r2SCAN+rVV10 predicts that tetragonal Bi4GaIn15 [P4/mmm, #123] has an interband ε2 (3 eV) of 9.1 and an interband ε2 (5 eV) of 1.6.
r2SCAN meta-GGA predicts that VW3Mo8 [Immm] has an interband ε2 (0.5 eV) of 22, an interband ε2 (0.75 eV) of 21, an interband ε2 (1 eV) of 23, an interband ε2 (1.25 eV) of 26, an interband ε2 (1.5 eV) of 30 and an interband ε2 (2 eV) of 27.
r2SCAN meta-GGA predicts that tetragonal In4Ag3MgLa2 [P-4m2, #115] has an interband ε2 (0.5 eV) of 53, an interband ε2 (0.75 eV) of 37, an interband ε2 (1 eV) of 24, an interband ε2 (1.25 eV) of 18, an interband ε2 (1.5 eV) of 20 and an interband ε2 (2 eV) of 13.
r2SCAN meta-GGA predicts that tetragonal MoNbZr [I4mm, #107] has an interband ε2 (0.5 eV) of 132, an interband ε2 (0.75 eV) of 55, an interband ε2 (1 eV) of 33, an interband ε2 (1.25 eV) of 23, an interband ε2 (1.5 eV) of 21 and an interband ε2 (2 eV) of 33.
r2SCAN meta-GGA gives rhombohedral Sn4Ir2Rh [R-3m, #166] an interband ε2 (0.5 eV) of 34, an interband ε2 (0.75 eV) of 39, an interband ε2 (1 eV) of 31, an interband ε2 (1.25 eV) of 23, an interband ε2 (1.5 eV) of 18 and an interband ε2 (2 eV) of 14.
r2SCAN meta-GGA predicts that orthorhombic Ga3PdHf4 [Pmm2, #25] has an interband ε2 (0.5 eV) of 76, an interband ε2 (0.75 eV) of 53, an interband ε2 (1 eV) of 44, an interband ε2 (1.25 eV) of 29, an interband ε2 (1.5 eV) of 18 and an interband ε2 (2 eV) of 15.
r2SCAN+rVV10 gives C18H12AuS12 [P-1] an interband ε2 (0.5 eV) of 2.3, an interband ε2 (0.75 eV) of 3.0, an interband ε2 (1 eV) of 4.4, an interband ε2 (1.25 eV) of 1.4, an interband ε2 (1.5 eV) of 0.84 and an interband ε2 (2 eV) of 0.22.
r2SCAN meta-GGA gives L12 Pt3V an interband ε2 (0.5 eV) of 59, an interband ε2 (0.75 eV) of 54, an interband ε2 (1 eV) of 34, an interband ε2 (1.25 eV) of 31, an interband ε2 (1.5 eV) of 40 and an interband ε2 (2 eV) of 34.